When Cd on Si's site in 3C-SiC (F-43m) (charge +1, 3 unpaired electrons) is calculated with GGA-PBEsol (remark: from a small supercell, whose images affect the defect strongly; sensitive to a small gap between the defect's levels), the on-site force constant of Cd (softest direction) is 12.4 eV/Å², the on-site force constant of Cd (intermediate direction) is 12.7 eV/Å² and the on-site force constant of Cd (stiffest direction) is 12.7 eV/Å².